a metal-ferroelectric-metal stack of (001)-oriented P4mm BaTiO$_{3}$ and Al(001) electrodes at zero bias (16 cation planes thick, ending in TiO2 below and BaO above, fcc Al strained to fit the film, abrupt single-domain model, polarized toward the top interface, polarity named as it started, planes counted from the interface that the polarization points away from) was studied in r2SCAN+rVV10 (remark: not checked against measurements; the film lost most of its polarization as it relaxed; an electrode reconstructed), where its out-of-plane polar displacement of cations relative to anions in cation layer 13 equals -0.16 Å, its out-of-plane polar displacement of cations relative to anions in cation layer 14 equals -0.17 Å, its out-of-plane polar displacement of cations relative to anions in cation layer 15 equals -0.20 Å and its out-of-plane polar displacement of cations relative to anions in cation layer 16 equals -0.53 Å.
Within r2SCAN+rVV10, a shorted capacitor of tetragonal (P4mm) BaTiO3 (001) between SrO-ended SrIrO3(001) electrodes (17 cation planes thick, ending in TiO2, cubic perovskite SrIrO3 strained to fit the film, abrupt single-domain model, planes counted from the interface that the polarization points away from) (remark: not checked against measurements) is found to have an out-of-plane polar displacement of cations relative to anions in cation layer 13 of 0.10 Å, an out-of-plane polar displacement of cations relative to anions in cation layer 14 of 0.08 Å, an out-of-plane polar displacement of cations relative to anions in cation layer 15 of 0.10 Å, an out-of-plane polar displacement of cations relative to anions in cation layer 16 of 0.09 Å and an out-of-plane polar displacement of cations relative to anions in cation layer 17 of 0.08 Å.
a metal-ferroelectric-metal stack of (001)-oriented P4mm PbTiO$_{3}$ and Pt(001) electrodes at zero bias (13 cation planes thick, ending in PbO, fcc Pt strained to fit the film, abrupt single-domain model, planes counted from the interface that the polarization points away from) was studied in r2SCAN+rVV10 (remark: not checked against measurements), where its out-of-plane polar displacement of cations relative to anions in cation layer 13 equals 0.46 Å.
Within r2SCAN+rVV10, tetragonal (P4mm) PbTiO$_{3}$(001) sandwiched between SrO-terminated SrRuO$_{3}$(001) electrodes under short-circuit conditions (17 cation planes thick, ending in TiO2, cubic perovskite SrRuO3 strained to fit the film, abrupt single-domain model, with Al in place of all the outermost cations at its top interface, polarized toward the top interface, reached by spontaneous reversal from the opposite polarity, planes counted from the interface that the polarization points away from) (remark: not checked against measurements) is found to have an out-of-plane polar displacement of cations relative to anions in cation layer 13 of 0.29 Å, an out-of-plane polar displacement of cations relative to anions in cation layer 14 of 0.37 Å, an out-of-plane polar displacement of cations relative to anions in cation layer 15 of 0.29 Å, an out-of-plane polar displacement of cations relative to anions in cation layer 16 of 0.33 Å and an out-of-plane polar displacement of cations relative to anions in cation layer 17 of 0.04 Å.
a BaTiO$_{3}$(001) thin-film capacitor (polar tetragonal P4mm phase) with Ir-terminated IrAl(001) electrodes at zero bias (short circuit) (17 cation planes with BaO outermost, IrAl (structure type CsCl) strained to the film's in-plane cell, sharp-interface monodomain model, planes indexed across the film from the tail to the head of P) was studied in r2SCAN+rVV10 (remark: not checked against measurements; the electrode is strained by up to 6.2%), where its out-of-plane polar displacement of cations relative to anions in cation layer 13 equals 0.17 Å, its out-of-plane polar displacement of cations relative to anions in cation layer 14 equals 0.17 Å, its out-of-plane polar displacement of cations relative to anions in cation layer 15 equals 0.18 Å, its out-of-plane polar displacement of cations relative to anions in cation layer 16 equals 0.16 Å and its out-of-plane polar displacement of cations relative to anions in cation layer 17 equals 0.20 Å.
Within r2SCAN+rVV10, a KNbO$_{3}$(001) thin-film capacitor (polar tetragonal P4mm phase) with VN(001) electrodes at zero bias (short circuit) (17 cation planes thick, ending in NbO2, rock-salt VN strained to fit the film, abrupt single-domain model, planes counted from the interface that the polarization points away from) (remark: not checked against measurements) is found to have an out-of-plane polar displacement of cations relative to anions in cation layer 13 of 0.12 Å, an out-of-plane polar displacement of cations relative to anions in cation layer 14 of 0.06 Å, an out-of-plane polar displacement of cations relative to anions in cation layer 15 of 0.09 Å, an out-of-plane polar displacement of cations relative to anions in cation layer 16 of 0.03 Å and an out-of-plane polar displacement of cations relative to anions in cation layer 17 of 0.03 Å.
a metal-ferroelectric-metal stack of (001)-oriented P4mm BaTiO$_{3}$ and Pt(001) electrodes at zero bias (16 cation planes thick, ending in TiO2 below and BaO above, fcc Pt strained to fit the film, abrupt single-domain model, polarized toward the top interface, reached by spontaneous reversal from the opposite polarity, planes counted from the interface that the polarization points away from) was studied in r2SCAN+rVV10 (remark: not checked against measurements), where its out-of-plane polar displacement of cations relative to anions in cation layer 13 equals 0.16 Å, its out-of-plane polar displacement of cations relative to anions in cation layer 14 equals 0.16 Å, its out-of-plane polar displacement of cations relative to anions in cation layer 15 equals 0.15 Å and its out-of-plane polar displacement of cations relative to anions in cation layer 16 equals 0.19 Å.
Within r2SCAN+rVV10, tetragonal (P4mm) PbTiO$_{3}$(001) sandwiched between SrO-terminated SrVO$_{3}$(001) electrodes under short-circuit conditions (17 cation planes thick, ending in TiO2, cubic perovskite SrVO3 strained to fit the film, abrupt single-domain model, planes counted from the interface that the polarization points away from) (remark: not checked against measurements) is found to have an out-of-plane polar displacement of cations relative to anions in cation layer 13 of 0.23 Å, an out-of-plane polar displacement of cations relative to anions in cation layer 14 of 0.28 Å, an out-of-plane polar displacement of cations relative to anions in cation layer 15 of 0.20 Å, an out-of-plane polar displacement of cations relative to anions in cation layer 16 of 0.22 Å and an out-of-plane polar displacement of cations relative to anions in cation layer 17 of 0.12 Å.